First-principles data

1. product complex for the gas-phase ligand-exchange reaction Nb(CH3)Cl4 + Al(CH3)3 → Nb(CH3)2Cl3 + Al(CH3)2Cl, multiplicity = 1: ωB97X-D3(BJ) r_Nb–Cl (bond cleaved in the reaction) 2.60 angstrom, Nb-Cl Mayer bond order (bond broken by the reaction) 0.59, r_Al–C (bond cleaved in the reaction) 3.51 angstrom, Al-C Mayer bond order (bond broken by the reaction) 0.00, r(Nb–C) for the bond made in the reaction 2.13 angstrom, bond order (Mayer) of the Nb–C bond formed on going from reactants to products 1.17